Simulation summary

formula & symmetry & method & result \\
\hline
O$_{7}$Pt$_{2}$Sc$_{2}$ & Fd$\bar{3}$m & DFT-r2SCAN & lattice thermal conductivity in its best direction at 300 K by the Boltzmann equation in r2SCAN 16.65 W/(m K) \\
O$_{5}$Ti$_{2}$Y & Pmn2$_{1}$ & DFT-HSE06 & free path beyond which half of the heat is carried at 300 K by the Boltzmann equation in HSE06 12.9 nm; share of the heat-carrying phonons' scattering that is by four-phonon collisions at 300 K by the Boltzmann equation in HSE06 5.1 % \\
KTl(CN)4 & I41/a & DFT-r2SCAN & bulk modulus 10 GPa \\
Pb2O(SeO4) & C2/m & DFT-r2SCAN & density 7.17 g/cm³; energy above competing phases -15 meV/atom; cohesive energy 3.91 eV/atom \\